Computed values

single Mo atom on freestanding 1H-MoS₂ monolayer with one S vacancy in the top S layer | HSE06+rVV10 on r2SCAN+rVV10 geometries (remark: not checked against measurements; from below, a trap on the path costs more to leave; assumes that the spin changes freely) | penetration barrier from above, relative to the landing site: 3.64 eV | crossing barrier from the lower face to the upper face, with the landed adatom as initial state: 1.68 eV
bare (0001)-oriented slab of hexagonal La₂O₃, surface O atom (bonded to 6 La; 1.9 Å below the adsorbate-free surface's top heavy atom) beside the adsorbed product of the step Hf(NMe2)4 → Hf(NMe2)3* + NMe2*, adsorbate coverage of 0.83 per nm² | r2SCAN ΔSCF on r2SCAN+rVV10 geometries (remark: its lab check passed, but had no case like this; the substrate's O line converged slowly; the product may have lower forms; a little less sure, as it converged slowly) | ΔBE(O 1s) vs. the substrate peak: -0.19 eV | screening component of the substrate-referenced oxygen 1s binding-energy shift: -0.23 eV
monoclinic (P21/c) Hf0.5Zr0.5O2 with La on 6.25% of the cation sites and compensating vacancies on 1.56% of the O sites, clamped to the polar phase's (001) plane at 0% biaxial strain, in its own lowest orientation, one quasi-random Hf15Zr15La2O63 cell | r2SCAN+rVV10 | ECN of O: 3.3 | mean bond length of oxygen atoms: 2.139 Å
rutile tin dioxide (space group P4₂/mnm, No. 136), C at the O position, charge -1, spin 1/2, about C2v symmetry, nucleus: C with 3 Sn at 2.06 to 2.08 Å, part of the defect and with the most spin | DD-PBE0 on HSE06 geometries | A_iso(¹³C): 87.4 MHz | b(¹³C) (where A∥ = a + 2b): 71.7 MHz | site spin magnetisation (Voronoi-cell integration): 0.884 electrons
amorphous InGaZnO4, Zn atom (bonded to 4 O; to 5 O without the defect; 2.58 Å from the defect) at an O vacancy (charge +2; the missing O was bonded to 2 Ga and 1 Zn; nearest metals Ga at 2.3 Å, Zn at 2.6 Å, Ga at 3.0 Å, Ga at 3.4 Å and Zn at 3.4 Å) | DFT (r2SCAN) (remark: such values missed their lab check; a learned potential made the glass) | ⁶⁷Zn C_Q: 31.7 MHz | asymmetry parameter of the nuclear quadrupole interaction: 0.57
beta-Si3N4 (space group P63/m), As on Si's site, charge 0, spin 1/2, about Cs symmetry, nucleus: Si with 4 N at 1.73 Å, 3.13 Å from the atom with the most spin | PBEsol on HSE06 geometries (remark: this charge is never the stable one) | site spin magnetisation (Voronoi-cell integration): 0.009 electrons
P_Co at the Σ11 (113)[1-10] symmetric tilt grain boundary in CaF2-type CoSi₂, 1 solute atom per 0.94 nm² | DFT (r2SCAN) (remark: not checked against measurements; the host has moments that may be an artifact; the fracture surfaces are metastable) | change in Griffith work of interfacial separation per solute atom (Rice-Wang, negative if embrittling), solute at the energetically preferred site on either fracture surface: -1.80 eV | areal change in separation energy caused by the solute, for the most favorable site on either fracture surface: -0.31 J/m^2 | segregation energy at the free surface for the solute in its preferred site on either fracture surface, zero at a substitutional site in bulk CoSi₂ (negative = segregates): -2.09 eV
cobalt monosilicide (space group P2₁3, No. 198), unsupported (100) film with a thickness of 0.66 nm, made, thickness: 12 atomic layers, both terminations: Co/Si, cut 0.87 Å above the next Co/Si layer, top-face adsorbate: F (ordered, 5.2 atoms/nm²), T: 300 K, current: in-plane <100> axis of lower conductance | DFT (r2SCAN) (remark: not checked against measurements; magnetic here, unlike the bulk, perhaps spuriously; functionals differ widely on its moments) | ballistic electrical conductance per unit transverse length: 2.24 G₀/nm | area-specific ballistic conductance G_bal/A: 0.264 ×10¹⁵ S/m² | ballistic conductance per unit area normalised by its bulk value: 4.02 | (σ/τ)/(σ/τ)_bulk at equal constant τ: 4.89 | G↑/(G↑ + G↓) in the ballistic limit (↑ = majority spin): 75 % | ballistic conductance normalized to the clean-film value in the same crystallographic direction: 0.699
YAl3N4 (space group Cm), Ru on Y's site, an ordered alloy, with the pure elements as reservoirs | r2SCAN with HSE06 band edges (remark: not checked against measurements) | E_form (EF at midgap): 4.09 eV | most stable charge state with the Fermi level at midgap: 1 e
a-In–Ga–Zn–O with cation ratio In:Ga:Zn = 2:1:3, Zn atom (bonded to 4 O; to 5 O without the defect; 2.19 Å from the defect) at an O vacancy (charge +2; the missing O was bonded to 1 In, 1 Ga and 2 Zn; nearest metals Zn at 2.1 Å, Zn at 2.2 Å, In at 2.4 Å, Ga at 2.5 Å and In at 3.0 Å) | DFT (r2SCAN) (remark: not checked against measurements; a learned potential made the glass; without the cell's charged background, about 0.2 eV higher per unit of positive charge; with the core hole its sign may differ) | initial-state ΔBE(Zn 1s) vs. the Zn mean in the defect-free film: 0.73 eV | Zn 1s BE shift (initial state only, same atom, defective minus pristine): 0.65 eV
reaction InH₃(PH₃)(g) + e⁻ → InH₂(PH₃)(g) + H⁻(g) | ωB97M-V//ωB97X-D3(BJ) (remark: not checked against measurements) | 0 K thermochemical threshold energy: 2.37 eV
vacant N site near the junction of Si₃N₄ with the (001) surface of Si, at a depth of 3.2 Å in amorphous Si₃N₄ from interface 1, 3-fold coordinated by Si | TASK (remark: one site in one model; shallow levels aren't counted; the defect moves or rebonds away from this site) | stable charge state at the Si VBM: 1 e | equilibrium charge state at EF = EC in Si: -1 e
anatase-type TiO₂ containing 2 interstitial H and 1 Ti-site Ba for every 16 formula units, most stable arrangement identified, C2 cell fully relaxed at 0 GPa, ideal anatase axis convention with a ≤ b | DFT (LDA) (remark: the same calculation in PBEsol on the r2SCAN+rVV10 structure missed its lab check) | ε∞,aa: 6.37 | high-frequency dielectric constant along b: 6.37 | cc component of the high-frequency dielectric tensor ε∞: 5.88
hydrogen-passivated Si(100)-2×1 surface with a single H on every dimer atom, C atom (in C2H6Al; bonded to 3 H and Al; one of 2 alike) of reacted AlHMe2 (inserted into a surface Si-Si bond), adsorbate coverage of 0.85 per nm² | PBEsol ΔSCF on r2SCAN+rVV10 geometries (remark: not checked against measurements; other products may be lower) | core-level C 1s binding-energy shift (relative to C bonded to 3 H and Al in gaseous AlHMe2): -1.67 eV
amorphous SiO₂ surface bearing 4.1 OH groups per nm², bis(cyclopentadienyl)dimethylhafnium adsorbed on a full inhibitor layer of butylphosphonic acid (bound by BuPO3H2 + OH* → PC4H10O3* + H2O; 3.4 per nm²), less one molecule per cell,, 1.45 nm² surface unit cell | optB88-vdW//r2SCAN+rVV10 (remark: not checked against measurements; one patch of a glass that a learned potential made; the slab has a lower form) | non-dissociative adsorption energy (negative if bound): -1.14 eV
monoclinic ZrO₂(-111) hydroxylated to 4.5 bridged OH groups/nm², C atom (in C2H3O2; bonded to 3 H and C) of reacted acetic acid (split into C2H3O2 (on Zr) and H (on O)), adsorbate coverage of 0.75 per nm² | r2SCAN ΔSCF on r2SCAN+rVV10 geometries (remark: not checked against measurements; other products may be lower) | C 1s XPS chemical shift referenced to the C atom bonded to C and 3 H in the free AcOH molecule: -1.48 eV | ΔBE_initial-state(C 1s) vs. C bonded to 3 H and C in AcOH(g): 0.05 eV | C 1s BE shift due to final-state effects (ref. C bound to 3 H and C in AcOH vapour): -1.53 eV
a free-standing (101) film of 4 cation layers cut from anatase (I41/amd) TiO2, 2×1 cell, with 2 H2O taken up on each face per 39 Å² cell | r2SCAN+rVV10 (remark: not checked against measurements; sensitive to the arrangement of H) | magnitude of the vacuum-level offset between the two faces: 0.01 eV | Δ(E_vac − E_VBM) relative to the bare film (bulk VBM, mean of the two faces): -1.10 eV
reaction Ni(dmap)2(g) + 2 SiH2I2(g) → NiSi2(s) + 2 CH3N(CH3)CH2C(CH3)O(g) + H2(g) + 4 HI(g), dmap: 1-dimethylamino-2-propoxide | RPBE//rev-vdW-DF2 (remark: this method missed its lab check, putting depositions too far uphill) | ZPE-uncorrected reaction energy (electronic energies only): 1.66 eV | ΔrG at 200 °C, pi = 1 bar for every gas: -1.81 eV | ΔrG at 300 °C, pi = 1 bar for every gas: -2.43 eV | ΔrG at 400 °C, pi = 1 bar for every gas: -3.05 eV
Ge vacancy (V_Ge) near the interface of a coherent Si₀.₇₅Ge₀.₂₅ film on Si(001), z = 7.6 Å into Si₀.₇₅Ge₀.₂₅, with z = 0 at interface 1, site surrounded by 2 Ge and 2 Si nearest neighbours | HISS (remark: one site in one model; a nearby site is lower; a lower state of another sort isn't counted; the same calculation in HSE06 missed its lab check) | Et − Ev (-1/-2), Si₀.₇₅Ge₀.₂₅: 0.88 eV
cubic yttria, F at the O position, charge 0, spin 1/2, about C1 symmetry, nucleus: Y with 6 O at 2.28 to 2.34 Å, 3.71 Å from the atom with the most spin | hybrid DFT (HSE06) (remark: hardly checked against measurements for such a metal; this charge is never the stable one; the orbital term is left out, and may be large; the isotropic part lacks core polarization) | smallest-magnitude principal value of the ⁸⁹Y hyperfine tensor: -24.7 MHz | intermediate-magnitude principal component of A(⁸⁹Y): -24.8 MHz | ⁸⁹Y principal hyperfine coupling constant (largest in magnitude): -29.0 MHz
Si dangling bond (backed by two Si and one O) with As in place of the Si near the interface of HfO2/SiO2 on Si(001), 0.6 Å into the silicon from its upper (001) interface with SiO₂ (interface 1) | hybrid DFT (HSE06) (remark: one site in one model; not checked against measurements) | passivation reaction energy (negative if exothermic) exchanging atoms with grey As and Si (Fermi level at mid-gap of Si): -0.06 eV
gas-phase silyl-transfer TS leading from the reactants BCl₃ and SiH₂Cl₂ to the products BCl₂SiHCl₂ and HCl, via the spin-singlet route | ωB97X-D3(BJ) | length of the forming H–Cl bond: 1.48 Å | Mayer's bond order for the nascent hydrogen-chlorine bond: 0.51
wurtzite Al₀.₇₅Sc₀.₂₅N with substitutional Hf (4.17% of cations) and substitutional C (4.17% of anions), zero pressure, one Al₃₄Sc₁₂Hf₂C₂N₄₆ SQS | DFT (PBEsol) | open-circuit longitudinal sound velocity along the c axis: 8.27 km/s
Cu (space group Fm-3m), vanadium (V, which isn't a vacancy) on Cu's site next to a vacancy of Cu, in the lowest form on its migration path | RPBE | on-site magnetic moment of the solute: 2.0 Bohr magnetons | ΔM_tot (defective minus pristine cell): 2.9 Bohr magnetons